First-principles data

Within r²SCAN, Sr2Pd2Au2As2BiSb [Imma] is found to have a mean distance from Bi to its 5 nearest neighbours of 2.801 Å. Within HISS+SOC, the (100) LaNiGa3 surface [I-4m2] (6.3 Å thick) is found to have a work function of 3.66 eV. CsVAs2S7 [C2] was studied in HSE, where its largest spin moment on one atom equals 1.873 μB. A neutral P vacancy in BaMnRhP2 [I-4m2] (25-atom cell, from the pure elements) was studied in SevenNet-l3i5 (machine-learned potential), where its formation energy equals 2.73 eV. Within PET-MAD-S 1.6 (machine-learned potential), a neutral vanadium-on-Sn antisite (10-fold site) in ZrV6Sn4 [C2/m] (33-atom supercell, referenced to the pure elements) is found to have a formation energy of 1.39 eV. the (10-10) NiCu2 surface [P-3m1] (10.8 Å thick) was studied in GGA-PBEsol, where its calculated band gap equals 0.00 eV. The (010) surface of MgMnF4 [C2/c] (10.8 Å film) was studied in r2SCAN+rVV10, where its surface energy equals 0.59 J/m². An O substitutional on F in KFeF3 [Pm-3m] (16.7% O-doped) was studied in r2SCAN+rVV10, where its density of states within about 0.4 eV of the Fermi level equals 0.258 states/eV per atom, its spin polarisation near the Fermi level equals -99.50 % and its net spin moment of the cell equals 9 μB.